Cr₃MoRu₂ (R3̄m); revTPSS (remark: doubtful: it includes the strain energy of another functional's geometry); mixing energy relative to Cr₂Ru and Mo₂Ru in the Fd3̄m structure: 31.55 meV per atom